Simulation summary

compound; space group; functional; result
RbPTeSe3; No. 12; r2SCAN+rVV10; atomic volume 29.1 A^3/atom
CsPaH2F8; No. 147; r²SCAN; atomic volume 16.5 A^3/atom
EuMgAg5; I-4m2; r²SCAN; "size of the Mg NMR quadrupolar coupling CQ 1.74 MHz; highest Mg NQR frequency 0.523 MHz"
HfAu2Zn; P4/mmm; r²SCAN; "Hf spin moment magnitude (with SOC) 0.36 μB; net spin magnetic moment including spin–orbit interaction 0.61 μB per formula unit"